Simulation summary

* single Co atom adsorbed on the Ag(111) surface at a biaxial tensile strain of 1.5%: transition-state theory on RPBE with r2SCAN+rVV10's prefactor (remark: not checked against measurements; only a scale, as the barrier is under 3 kT) hop frequency per pathway in the easiest direction at 25 °C 3.7e+11 s⁻¹, hop frequency per pathway in the easiest direction at 100 °C 5.3e+11 s⁻¹, hop frequency per pathway in the easiest direction at 250 °C 7.9e+11 s⁻¹, hop frequency per pathway in the easiest direction at 400 °C 9.9e+11 s⁻¹
* single Nb adatom on the Ta(100) surface: transition-state theory on r2SCAN+rVV10 (remark: this method missed its lab check on barriers) hop frequency per pathway in the easiest direction at 25 °C 5.2 s⁻¹, hop frequency per pathway in the easiest direction at 100 °C 1200 s⁻¹, hop frequency per pathway in the easiest direction at 250 °C 570000 s⁻¹, hop frequency per pathway in the easiest direction at 400 °C 1.8e+07 s⁻¹